Calculated properties

DFT-HSE06 run on Pb2S3 [P21/c] finished: ΔEf = -0.16 eV per atom
DFT (LDA) run on In3NaSb2Te2 [P-4m2] (remark: doubtful: it includes the strain energy of another functional's geometry) finished: ΔEf = -0.28 eV per atom